First-principles data

LaCuOSe (lanthanum copper oxyselenide) (P4/nmm, #129), biaxial ε_∥ = +2%, (001) plane / HSE03 / calculated band gap: 2.45 eV; vs expt.: unstrained LaCuOSe (P4/nmm): band gap 2.8 eV (direct)
Cd2MoC2 (Imm2, #44) / PBEsol / density of states within about 0.2 eV of the Fermi level: 0.270 states/eV per atom
Li3Sb (trilithium antimonide) (P4/mmm, #123) / WC / density of states within about 0.2 eV of the Fermi level: 0.461 states/eV per atom / mean Fermi velocity: 5.451 10⁵ m/s
Sc2TaBiN4 (P-6m2, #187), -3% uniaxial strain parallel to [1-100] / PET-OMAD-S (machine-learned potential) / volume: 11.8 Å³/atom
SiGe (Ama2), +2% uniaxial strain along [010] / GW (G₀W₀@PBE) (remark: doubtful: the step to a band edge, which was taken from another method's bands, may not hold here) / calculated smallest direct gap: 0.961 eV
Be2YN2Cl (P-6m2, #187), biaxial ε_∥ = +1.6%, (0001) plane / PET-OMat-S (machine-learned potential) / volume: 12.3 Å³/atom
Au3Ni (Pm-3m), on the lattice of Pt3Ni / rSCAN (remark: doubtful) / net moment: 0.02 μB/atom
VSi2C2Sn (P3m1) / PBEsol / net moment: 0.32 μB/atom